[r2SCAN+D3(BJ)] TaWS4 (space group R3m), 1 + 1 superlattice: density of states within about 0.4 eV of the Fermi energy = 0.329 states/eV per atom
[DFT (PBEsol)] MgCdTe2 (space group P4/mmm), 1 + 1 superlattice: density of states within about 0.4 eV of the Fermi energy = 0.317 states/eV per atom